First-principles data

## Hg2PoSe [Pmmn, #59], (110) facet
r2SCAN+rVV10 results
surface energy: 0.0 J/m2

## Tl2Ge2O5 [Pbcn, #60]
HSE06 results
theoretical least direct gap: 3.33 eV
density: 6.16 g/cm³
energy above competing phases: 31 meV/atom

## RuAs4 [P2_1/c, #14]
HSE06 results
theoretical least direct gap: 0.95 eV
theoretical band gap with spin-orbit coupling: 0.72 eV

## BiSb3Te6 [R-3m, #166], temperature: 600, bands: hse06, doping: 19
Boltzmann transport in two models of scattering (r2SCAN's bands fitted to HSE06's, with spin-orbit coupling) results
two-signed Seebeck coefficient at 600 K: 0.0 μV/K

## NbSiSb [P4/nmm, #129]
r2SCAN results
density: 7.35 g/cm³
energy above competing phases: -28 meV/atom
cohesive energy: 5.01 eV/atom
states at Fermi level: 0.16 per eV per atom

## SnMgP2 [I-42d, #122], (110) facet
r2SCAN results
surface energy: 0.8 J/m2

## InGaS3 [Cc], no spin
r2SCAN results
energy of formation: -0.8 eV/atom

## RhNbTa2 [Fm-3m, #225], (110) facet
r2SCAN results
surface energy: 2.6 J/m2

## Sc4BS3 [I4/mmm]
r2SCAN results
net moment: 0.0 μB/atom

## Bi6TeO12 [P-1]
r2SCAN results
density: 8.55 g/cm³
energy above competing phases: 7 meV/atom
cohesive energy: 3.92 eV/atom

## La3SbO3 [C2/c, #15]
HSE06 results
theoretical least direct gap: 0.36 eV

## AuNaO2 [Cmcm, #63]
Boltzmann equation in the hybrid HSE06 results
mean width of the phonons, as a share of their frequency, in HSE06 at 300 K: 10.2 %

## cubic Gd2Ge2O7
r2SCAN, with HSE06's ε∞ results
static permittivity: 18

## CsGe7P15 [R3m], temperature: 900, bands: hse06, carriers: electrons, doping: 19
AMSET without the carriers' screening of phonons (r2SCAN's bands fitted to HSE06's, with spin-orbit coupling) results
Seebeck coefficient with 10¹⁹ electrons per cm³ at 900 K by AMSET: -457 μV/K
peak power factor with electrons at 900 K by AMSET: 40.8 μW/(cm K²)
peak power factor with electrons at 900 K by AMSET along the best axis: 49.0 μW/(cm K²)
ratio of the best axis's peak power factor with electrons at 900 K by AMSET to the worst axis's at that doping: 1.3
peak figure of merit with electrons at 900 K for an assumed lattice: 1.88

## SnBi2S4 [P6_3mc, #186]
r2SCAN+rVV10 results
volume: 26 Å³/atom

## Rb20Ge5O4 [I222, #23]
PBEsol results
energy of formation: -0.5 eV/atom

## Ni5O4S [P6_3/mmc, #194]
r2SCAN results
volume: 10 Å³/atom

## zinc-blende AlN, temperature: 300, grain: 2
Boltzmann equation in r2SCAN results
mean lattice thermal conductivity at 300 K by the Boltzmann equation in r2SCAN: 312.70 W/(m K)
lattice thermal conductivity in its worst direction at 300 K by the Boltzmann equation in r2SCAN: 312.70 W/(m K)
ratio of the best direction's lattice thermal conductivity to the worst's at 300 K by the Boltzmann equation in r2SCAN: 1.00
mean width of the phonons, as a share of their frequency, at 300 K by the Boltzmann equation in r2SCAN: 0.18 %
share of the lattice thermal conductivity that is tunnelling between modes at 300 K by the Boltzmann equation in r2SCAN: 0.56 %
mean lattice thermal conductivity in grains of 2 nm at 300 K by the Boltzmann equation in r2SCAN: 5.40 W/(m K)
lab value: AlN (P63mc): thermal conductivity = 170 W/(m K) (manufacturer's data)

## InPtMg [F-43m, #216]
r2SCAN results
density: 8.79 g/cm³
cohesive energy: 3.94 eV/atom
states at Fermi level: 0.43 per eV per atom

## CaNaCsI3Br [Cmc2_1, #36]
DD-RSH-CAM with spin-orbit coupling results
theoretical excess of the least direct gap over the band gap by DD-RSH-CAM: 0.00 eV

## AlCoO3 [R3c, #161], (11-20) facet, spin polarisation off
r2SCAN results
surface energy: 2.4 J/m2

## CoTb2GeO6 [R-3, #148]
r2SCAN+rVV10 results
volume: 11 Å³/atom

## β-BiI, (100) facet
r2SCAN+rVV10 results
surface energy: 0.2 J/m2

## CrGeS3 [R-3, #148], temperature: 300
r2SCAN+rVV10 results
share of the heat-carrying phonons' scattering that is by four-phonon collisions at 300 K by the Boltzmann equation in r2SCAN: 3.6 %
free path beyond which half of the heat is carried at 300 K by the Boltzmann equation in r2SCAN: 151.8 nm

## Ni5Te4 [I4/m, #87]
Meep, on r2SCAN results
wire-grid extinction ratio at 365 nm: 17.1 dB
wire-grid transmittance at 365 nm: 63 %

## Al2MgSiAs4 [Pc, #7]
r2SCANh results
static permittivity: 10

## YGe2 [I4_1/amd, #141]
PBEsol results
net moment: 0.0 μB/atom

## Tl2Si2O5 [Pbcn, #60]
HSE06 results
theoretical band gap: 3.2 eV

## Ni5SbTe2 [I4/mmm, #139], (001) facet, spin polarisation off
r2SCAN+rVV10 results
work function: 4.4 eV

## AlGaAuAgTe4 [I-4, #82], temperature: 300
r2SCAN+rVV10 results
lattice thermal conductivity in its best direction at 300 K by the Boltzmann equation in r2SCAN: 0.49 W/(m K)
mean lattice thermal conductivity with one isotope of each element at 300 K by the Boltzmann equation in r2SCAN: 0.46 W/(m K)
share of the heat-carrying phonons' scattering that is by four-phonon collisions at 300 K by the Boltzmann equation in r2SCAN: 35.2 %
free path beyond which half of the heat is carried at 300 K by the Boltzmann equation in r2SCAN: 5.9 nm
lattice thermal conductivity along a at 300 K by the Boltzmann equation in r2SCAN: 0.49 W/(m K)
lattice thermal conductivity along b at 300 K by the Boltzmann equation in r2SCAN: 0.49 W/(m K)

## Sc5Se6 [C2/m, #12]
r2SCAN results
contrast of the reflectance between polarisations at 633 nm: 1 points
mean ε2 of the transitions between bands from 800 to 2500 nm: 8.7
mean absorption of a small sphere in water from 700 to 1350 nm: 26.2 μm² per μm³
mean absorption of a small sphere in water from 400 to 700 nm: 7.6 μm² per μm³

## mullite-type Al2Ga2Bi2O9
HSEsol results
volume: 12 Å³/atom